Within r2SCAN+rVV10, the band of the O-H stretch of weakly hydrogen-bonded OH bonded to Ru and Si (one mode per cell) at the reacting site after the step O-H* + Ru(EtCp)(dmpd) → O-Ru(dmpd)* + EtCpH (dmpd = 2,4-dimethylpentadienyl) on α-cristobalite SiO$_2$(101) surface with 4.9 single silanol groups per nm² (supercell cross-section 1.6 nm²) (remark: not checked against measurements; the product may have lower forms) is found to have an infrared band strength per cell for out-of-plane polarisation of 4.1 km/mol.